| Crystal | Symmetry | Theory | Result |
|---|---|---|---|
| Ca2BN2 | I4/mmm | r²SCAN | resistivity–mean free path product along the worst axis 78.8 ×10⁻¹⁶ Ω m²; degree of spin polarization of the current -47 % |
| Cs2LiInAs2 (cesium lithium indium arsenide) | Ibam | r2SCAN+rVV10 | main component Vzz of the EFG tensor at Cs -1.89 ×10²¹ V/m²; quadrupole asymmetry parameter for cesium 0.85; absolute value of the nuclear quadrupole coupling constant of cesium 0.157 MHz; highest zero-field quadrupole resonance frequency of the Cs nuclei 0.031 MHz; main component Vzz of the EFG tensor at Li 0.093 ×10²¹ V/m²; quadrupole asymmetry parameter for lithium 0.66 |
| C10H20O2Si | P-1 | r2SCAN+rVV10 | O 2p orbital occupancy per atom 5.1; O 2p-band center vs. VBM (occupied states) -3.59 eV |
| ScTiPt6 intermetallic | P4/mmm | r²SCAN | unscreened plasma frequency 3.49 eV; Fermi velocity vF (rms) 4.10 ×10⁵ m/s; figure of merit ρ0λ 18.9 ×10⁻¹⁶ Ω m²; min. plasma freq. 3.36 eV; maximum Drude plasma frequency 3.56 eV; ρ × λ (best axis) 18.2 ×10⁻¹⁶ Ω m² |
| SrNi6Ga12 intermetallic | R-3m | r²SCAN | absolute value of the nuclear quadrupole coupling constant of nickel 3.60 MHz; highest zero-field quadrupole resonance frequency of the Ni nuclei 1.87 MHz |
| La2CoAgGa intermetallic | P2_1/m | r²SCAN | DOS at EF 0.76 per eV per atom |
| K3SrNi2F9 (potassium strontium nickel fluoride) | P-3m1 | r2SCAN+U | total magnetic moment per atom 0.00 Bohr magnetons per atom |
| LaZnGa intermetallic | P6_3/mmc | r²SCAN | bulk modulus B0 66 GPa |